[r2SCAN+rVV10] C12H14O4S (P21, monoclinic): hole mass (along b) = 10 m_e, hole mass (along c) = 46 m_e
[r2SCAN meta-GGA] Pd6AuGe (P4/mmm, tetragonal): computed band gap with spin-orbit coupling = 0.00 eV
[r2SCAN+rVV10] Tl2ReBr2F4 (C2/m, monoclinic): nearest neighbours (Re–F) = 1.96 Å, nearest neighbours (Re–Br) = 2.52 Å, nearest neighbours (Tl–F) = 2.81 Å
[r2SCAN meta-GGA] ZrTiCo (Imma, orthorhombic): quadrupole coupling size (Ti) = 21.2 MHz, highest NQR line (Ti) = 4.54 MHz, field gradient Vzz (Co) = -1.81 ×10²¹ V/m², field gradient's asymmetry (Co) = 0.18, quadrupole coupling size (Co) = 18.4 MHz, highest NQR line (Co) = 3.92 MHz
[r2SCAN+rVV10] C22H22CuN8O4 (P-1, triclinic): magnetisation = 0.021 T
[r2SCAN meta-GGA] La3IrIn (P21/m): shear modulus = 14.6 GPa, Young's modulus = 39.2 GPa, Poisson ratio = 0.34, density = 7.69 g/cm³, hydrostatic bulk modulus = 40.8 GPa, universal anisotropy index = 1.2
[r2SCAN meta-GGA] Ti2CSe (P63/mmc, hexagonal): formation energy = -1.2 eV/atom
[r2SCAN meta-GGA] K2Li2GeO4 (P-1, triclinic): nearest neighbours (Ge–O) = 1.73 Å, nearest neighbours (Li–O) = 1.85 Å, nearest neighbours (K–O) = 2.63 Å